DFT results

We ran DFT-r2SCAN on a neutral vacancy on the gallium sublattice (VGa) (9-fold site) in Ba-Mg-Ga compound BaMg6Ga4 [P-6m2, #187] (33-atom cell, chemical potentials of the pure elements) and found that its E_f is 1.66 eV.